First-principles data

According to HSE06, Li incorporated on the Cu sublattice (site 1 of 2) in kesterite CZTSe (substituted fraction x = 1/8) (remark: doubtful) has a calculated max. energy gap near E_F of 1.018 eV. As measured, undoped Cu2ZnSnSe4 (tetragonal, I-4) has a band gap of 1.0 eV.
According to r2SCAN, SrLaCoH6 (110) in F-43m (5.1-Å-thick slab) (remark: doubtful: it includes the strain energy of another functional's geometry) has a surface formation energy of 0.82 J m-2.
According to PBEsol, a neutral Rh-on-Nb antisite in Nb6MnRh in Pm-3 (32-atom supercell, referenced to the pure elements) (remark: doubtful) has an E_f of -0.42 eV.
At the MGGAC level, ULa2O6 (11-20) in P-3m1 (7.8-Å-thick slab) shows an EA of 3.09 eV.
According to PBEsol, RhBiSe in P213 has a calculated E_g (direct) of 0.656 eV.
According to HSE06, Au2AgZn4 (10-11) in R-3m (3.7-Å-thick slab) (remark: doubtful: it includes the strain energy of another functional's geometry) has a surface formation energy of 0.89 J m-2.
At the HSE12s level, a 2D sheet of AlAsSiS (remark: doubtful) shows an ionisation energy of 6.35 eV.
At the r2SCAN+D3(BJ)+SOC level, Cd substituting for Al in Nb5Al in C2/m (1 in 4) shows a mean density of states in a window of roughly ±0.4 eV centred on E_F of 0.880 states/eV per atom.
According to PBEsol, ordered InP0.5As0.5 (010) in Pmc21 (21.9-Å-thick slab) has an EA of 4.44 eV.
At the HSE06 level, EuCuGa3 (100) in I4mm (4.2-Å-thick slab) (remark: not the ground state) shows a vacuum work function of 4.06 eV.
At the HSE06 level, BaPd5Au7 in Imm2 shows a mean density of states in a window of roughly ±0.4 eV centred on E_F of 0.301 states/eV per atom.
At the PBEsol level, LiSrP (11-20) in P-6m2 (8.5-Å-thick slab) shows a surface formation energy of 0.88 J m-2.